At the B3LYP-D4/C-PCM level, In(OH)F(H2O)-NHIn(OH)2(H2O) in water (before any attack on the bond shown by the dash, its lowest tautomer has a proton moved) shows a In-N distance (bond to the leaving group) of 2.165 Å.
According to r²SCAN-D4//ωB97X-D3(BJ), the gas-phase dissociation Al(allyl)2 → Al(allyl) + allyl (remark: not checked against measurements) has a bond dissociation energy at 0 K of 1.26 eV.
At the r²SCAN-D4/SMD//B3LYP-D4 level, the splitting of the SiF-Si bond by HF2⁻ at a (111)-type corner atom of a water-solvated ten-atom silicon cage with dangling bonds saturated by hydrogen (3 extra explicit H2O, [etchant] = 1 M, associative pathway) (remark: this method missed its lab check; the change with temperature is unreliable) shows a log10 of the Eyring rate per bond in s⁻¹ (80 °C, 1 mol/L of etchant) of -0.5.
According to transition-state theory on r²SCAN+rVV10, the reaction Si-H + HF → Si-F + H2 of one molecule with one Si-H bond in hydrogenated amorphous Si network (H12Si108) in which 10% of the atoms are H (at one 1.49 Å bond picked for a low transition state, with the attacked Si bonded to H at 1.49, H at 1.49, Si at 2.30 and Si at 2.30 Å, and the leaving H to Si at 1.49 Å, the 2nd of 2 such) (remark: not checked against measurements; a learned potential made the glass; other bonds change too; some cells of the glass have a lower form; the highest of 2 saddles; no tunnelling or back reaction) has a log10 of the rate per bond in s⁻¹ (in equilibrium with the gas at 1 bar, 400 °C) of -2.0 and a log10 of the rate per bond in s⁻¹ (in equilibrium with the gas at 1 bar, 900 °C) of 1.3.
According to ωB97X-D3(BJ), the protolysis reaction MoCl5(g) + (CH3)3CNH2(g) → Mo((CH3)3CNH)Cl4(g) + HCl(g) has a Mo-Cl distance (reacting bond in the first reactant) of 2.28 Å, a Mo-Cl Mayer bond order (reacting bond in the first reactant) of 1.13, a Hirshfeld charge on the Mo in the first reactant of 0.65 e, a H-N distance (reacting bond in the second reactant) of 1.02 Å and a H-N Mayer bond order (reacting bond in the second reactant) of 0.99.
At the r²SCAN level, the non-polar Pbcn phase of HfO2 with 18.8% of the cations replaced by Fe and 4.69% of the O sites vacant for charge compensation (cell and ions relaxed to zero stress, single Hf26Fe6O61 SQS cell) (remark: not checked against measurements) shows an energy relative to the polar Pca21 phase of 5.6 meV per formula unit.
According to ωB97M-V/SMD//B3LYP-D4, the first intermediate (IM1) of the aqueous SiF3-SnH3 + HF reaction (Si–Sn cleavage, SiGeSn cluster model) (3 further explicit waters, etchant at 1 mol/L, associative path; at this point: adduct) has a Si-Sn Wiberg bond order (bond to the leaving group) of 0.87, an intrinsic atomic orbital charge on the central Si of 1.65 e and an intrinsic atomic orbital charge on the leaving Sn of 0.40 e.
At the optB88-vdW//r²SCAN+rVV10 level, tetrakis(dimethylamido)hafnium adsorbed on a full inhibitor layer of butylamine (bound by BuNH2 + OH* → C4H10N* + H2O; 4.2 per nm²) on amorphous HfO2 with 6.7 OH/nm² (1.19 nm² of surface per supercell) (remark: not checked against measurements; one patch of a glass that a learned potential made) shows a molecular adsorption energy (negative if bound) of -1.02 eV.
According to r²SCAN ΔSCF, a Si atom (bonded to 4 O at 1.61 to 1.63 Å; 3.5 Å into the amorphous SiO2 from the electrode's outer plane) in a stack of amorphous layers of HfO2 and SiO2 between TiN(001) contacts with 1.7 × 10¹⁴ cm⁻² of additional oxygen (remark: atoms' shifts narrowly missed their lab check; one small model of the interface; the oxide's binding energies are probably too high) has a core-level Si 2p binding energy (from the Fermi level, calibrated to one measured line) of 102.93 eV.
According to rev-vdW-DF2//r²SCAN+rVV10, the etch step (*O)3Si(OH) + HF(g) + H2O(g) → (*O)2SiF(OH) + *OH + H2O(g) (HF breaking the Si-O back bond, with H2O as the proton's relay) on amorphous SiO2 with 4.1 OH per nm² (at a site where one Si atom starts bonded to O at 1.59, O at 1.61, O at 1.64, O at 1.65 Å, 1.45 nm² cell) (remark: r2SCAN+rVV10 missed its lab check on barriers; one patch of a glass that a learned potential made; one site of one small amorphous model; the surface is metastable, as it has a lower form) has an activation barrier (from the adsorbed state) of 1.04 eV, a transition-state energy (relative to the separated reactants) of -0.33 eV and a reverse barrier (from the adsorbed products) of 1.45 eV.
According to HSE06 + transition-state theory with a kT/h prefactor, an As dangling bond with one As, one Ga and one In back-bond near the Al2O3/As-terminated In0.5Ga0.5As(001) interface (1.3 Å into the In0.5Ga0.5As from interface 1, the upper As-terminated (001) face of In0.5Ga0.5As against Al2O3, total charge +1, reaction: As-H + H in a bond of the channel → bare As + H2) (remark: one path at one site in one model; the bonds that change differ from those named; the reactants have a lower arrangement; not checked against measurements) has a log10 of the zero-point-corrected forward rate per second (at 125 °C) of -8.5 and a log10 of the zero-point-corrected forward rate per second (at 400 °C) of 0.5.
According to LC-ωPBE-D3(BJ)/SMD//B3LYP-D4, the aqueous-phase reaction between SiF3(CH3) and H2O forming CH4 and SiF3(OH) (1 M undissociated species in pure water, implicit solvent only) (remark: checked against only a few measurements) has a Gibbs energy of reaction at 25 °C of -76.2 kJ/mol.
At the r²SCAN level, tetragonal (P42/nmc) HfO2 with Mo on 6.25% of the cation sites and compensating vacancies on 3.12% of the cation sites (stress-free, one quasi-random Hf29Mo2O64 cell) (remark: not checked against measurements; the tetragonal cell is distorted, and is tetragonal only on average) shows a shortest edge of the pseudocubic cell of 5.055 Å, a middle edge of the pseudocubic cell of 5.081 Å and a longest edge of the pseudocubic cell of 5.226 Å.
At the RPBE//r²SCAN+rVV10 level, the reaction Al(acac)* + F* + Sn(acac)2(g) → Al(acac)2* + SnF(acac)(g) at a top Al atom (originally bonded to 5 F) on (11-20) facet of α-AlF3 (periodic surface cell, 1.39 nm² in area) (remark: not checked against measurements; a state may be metastable) shows a reaction energy of the ligand's uptake of 0.30 eV.
At the r²SCAN+rVV10 level, the band of the Si-N stretch of NH2 bonded to Si (mixed with the motion of the slab's own bonds; 2 modes per cell) at the reacting site before the step N-H* + HfCl4 → N-HfCl3* + HCl on Si(100)-(2×1) with coadsorbed NH2 and H (one pair per dimer, all NH2 along one edge of the dimer row) (computational cell 1.2 nm² in area) shows a harmonic wavenumber (intensity-weighted mean) of 811 cm-1 and a harmonic wavenumber with D in place of H of 768 cm-1.
According to HISS, an N vacancy near the interface, SiO2 on Si3N4 (5.8 Å into a-Si3N4 from interface 1, 3 Si neighbors, EF = E_VBM(a-Si3N4), N2 molecule reference) (remark: one site in one model; includes a wider rearrangement of the stack; the carrier is trapped on other atoms nearby; not converged with the cell's size; not checked against measurements) has a formation energy (charge +2) of 1.29 eV.
According to r²SCAN, slip by 1/2[1-11] on (110) in RhAl in Pm-3m has a slip vector length of 2.580 Å.
At the B2GP-PLYP-D3(BJ)//ωB97X-D3(BJ) level, the gas-phase dissociative electron attachment e⁻ + n-C3F7I → CF3CFCF2I⁻ (as loosely held pieces) + F (parent molecule: heptafluoro-1-iodopropane) (remark: not checked against measurements) shows a thermochemical threshold energy at 0 K of 1.28 eV.
At the PBE0-D3(BJ) level, gaseous [GaI3]2 shows a shortest Ga-I distance (centre to ligand) of 2.478 Å, a longest Ga-I distance (centre to ligand) of 2.682 Å, an intrinsic atomic orbital charge on the central Ga of 0.17 e, a Bader charge on the central Ga of 1.10 e and a distance between the two central atoms of 3.548 Å.
At the harmonic transition-state theory on rev-vdW-DF2 level, the reaction Ti(N(CH3)2)2* + H* → Ti(N(CH3)2)* + HN(CH3)2* on Si-terminated C54-TiSi2(111) (remark: this method missed its lab check on barriers; the saddle is only one stage's, and another may be higher; DFT didn't follow the whole path) shows a log10 of the forward rate constant in s⁻¹ (200 °C, per site at unit coverages) of 3.2, a log10 of the forward rate constant in s⁻¹ (300 °C, per site at unit coverages) of 5.1, a log10 of the forward rate constant in s⁻¹ (400 °C, per site at unit coverages) of 6.5 and a log10 of the backward rate constant in s⁻¹ (300 °C, per site at unit coverages) of 5.9.
At the HSE06 level, lanthanum at the hafnium position (La_Hf) in ordered Hf0.5Zr0.5O2 in No. 7 (polar orthorhombic phase, Hf and Zr in alternate (001) planes, charge +1, spin 1, about C1 symmetry, nucleus: Zr with 7 O at 2.03 to 2.28 Å, 7.62 Å from the atom with the most spin) (remark: a lower, rearranged state exists; the defect's images may have set the spin's place) shows a quadrupole coupling eQVzz/h of ⁹¹Zr of 23.9 MHz, a field-gradient asymmetry η of 0.54, a net spin on the atom (in its Voronoi cell) of 0.008 electrons, a net s spin on the atom (in its PAW sphere) of 0.002 electrons, a net p spin on the atom (in its PAW sphere) of 0.003 electrons and a net d spin on the atom (in its PAW sphere) of 0.002 electrons.
At the r²SCAN level, an O atom (bonded to 1 In, 1 Ga and 2 Zn; 2.81 Å from the defect) at an O vacancy holding one H (charge +1; as H on metal; the missing O was bonded to 1 In, 1 Ga and 2 Zn; nearest metals Ga at 1.9 Å, Zn at 2.0 Å, In at 2.1 Å, Zn at 2.6 Å and Ga at 3.5 Å) in non-crystalline InGaZnO4 formed by cooling at 270 kelvin per picosecond (remark: not checked against measurements; a learned potential made the glass; without the cell's charged background, about 0.2 eV higher per unit of positive charge; with the core hole its sign may differ) shows an initial-state O 1s binding-energy shift (relative to its element's mean in the defect-free film) of 0.14 eV and an initial-state O 1s binding-energy shift (relative to the same atom without the defect) of -0.17 eV.
According to r²SCAN, interstitial Ag in α-Al2O3 in R-3c (remark: the spin is unsure; a lower state may be missing) has a unpaired electrons (charge -1) of 0.0.
According to rev-vdW-DF2, the reaction Ru(C2H5)Cp(CO)2* → Ru(cyclo[CCHCHCHCH])(C2H5)(CO)2* + H* on Ru(0001) precovered with 3.1 C2H5 per nm² (slab area 1.59 × 10⁻¹⁴ cm² per cell) has a C-H distance in the transition state (breaking bond) of 1.46 Å, a magnitude of the transition state's imaginary frequency (rigid slab) of 705 cm-1, a net Bader charge on the adsorbate in the transition state of -1.29 e and a zero-point correction to the forward barrier of -0.18 eV.
According to PBE0-D3(BJ)//ωB97X-D3(BJ), the gas-phase ion-pair formation e⁻ + SeMeCl → SeCl⁻ + CH3⁺ + e⁻ (remark: not checked against measurements) has a thermochemical threshold energy at 0 K of 10.23 eV.
According to rev-vdW-DF2, CH2OH* → CHOH* + H* on the Sc/Si-terminated ScSi(010) surface (lattice constants c < a < b) (remark: this method missed its lab check) has an activation barrier from the adsorbed reactant of 1.67 eV.
According to ωB97M-V//ωB97X-D3(BJ), the unimolecular gas-phase decomposition of Mo(O2CH)2 to Mo(O2CH) + O2CH (remark: not checked against measurements) has a bond dissociation energy at 0 K of 5.49 eV.
At the rev-vdW-DF2 level, CH3CH adsorbed on Si-terminated hexagonal MoSi2(10-11) shows a net Bader charge on the adsorbate of -1.17 e, a work function change on adsorption (one adsorbate per 1.07 nm²) of -0.37 eV and a highest harmonic wavenumber of the adsorbate of 2995 cm-1.
At the ωB97X-D3(BJ) level, the transition state of the gas-phase ligand exchange SiH3N(CH3)2 + SiH2I2 → SiH3I + SiH2IN(CH3)2 (singlet path) shows a Si-N distance (forming bond) of 1.85 Å and a Si-N Mayer bond order (forming bond) of 0.80.
At the B3LYP-D4/C-PCM with no outer waters level, [B(HPO4)(OH)2]⁻ in aqueous solution (trigonal planar, singlet, ligand bound by 1 phosphoryl O, protonated at phosphoryl O; ligand, in any protonation state: phosphate) shows a bond length from B to the ligand's phosphoryl O of 1.391 Å, a shortest bond length from B to hydroxide of 1.362 Å and a longest bond length from B to hydroxide of 1.367 Å.
According to LAK ΔSCF on r²SCAN geometries, an O atom (neighbours In at 2.07 Å (which has 6 O), In at 2.07 Å (5 O), In at 2.11 Å (6 O)) in amorphous In-Ga oxide (In:Ga = 3:1) (defect-free, quenched sample 4) (remark: not checked against measurements; a learned potential made the glass) has a core-level O 1s binding-energy shift (relative to its element's mean in the defect-free film) of -0.35 eV.
At the r²SCAN-D4//ωB97X-D3(BJ) level, the unimolecular gas-phase decomposition of AlCl2(NC4H8) to AlCl2 + NC4H8 (ligand: pyrrolidino) (remark: not checked against measurements) shows a bond dissociation energy at 0 K of 3.63 eV.